DFT results

tetragonal LaZn3Si (112) in I4mm, #107 by DFT (r2SCAN) (remark: on the Si side of (112), C next to La, H to Si) → energy of CH4's fragments side by side in r2SCAN 0.99 eV